rhombohedral manganese bismuth aluminum oxide (MnBi2AlO6) (No. 146)
functional: rev-vdW-DF2
remark: doubtful: it includes the strain energy of another functional's geometry
formation energy per atom: -1.9 eV atom⁻¹

tetragonal intermetallic HfTiAg (No. 107)
functional: RPA@PBEsol
remark: doubtful: it includes the strain energy of another functional's geometry
formation energy per atom: -0.1 eV atom⁻¹

trigonal TiHf2Se3Te3 (No. 156)
functional: r2SCAN+D3(BJ)
calculated energy band gap: 0.0 eV

Y4Zn3In (R-3m)
functional: r²SCAN
electronic density of states near the Fermi level (within about 0.2 eV): 0.771 states/eV per atom

orthorhombic beryllium mercury lead selenide (BeHgPbSe4) (No. 40)
functional: r²SCAN
ρ_calc: 6.450 g/cm³
average nearest-neighbor distance: 2.351 Å
unit cell dimension a: 8.495 Å
b-axis lattice constant: 8.443 Å
unit-cell parameter c: 10.52 Å

rhombohedral BiAlO3 (R3c), +0.5% biaxial strain in the (11-20) plane
functional: r²SCAN
strain energy per atom: 0.361 meV/atom
average in-plane stress (tensile positive): 1.392 GPa

tetragonal intermetallic Mg2Nb2Sc (No. 139)
functional: SevenNet-0 (machine-learned potential)
cell volume per atom: 20 Å^3/atom

monoclinic lanthanum indium selenide (LaInSe2) (No. 6)
functional: r²SCAN
cell volume per atom: 27 Å^3/atom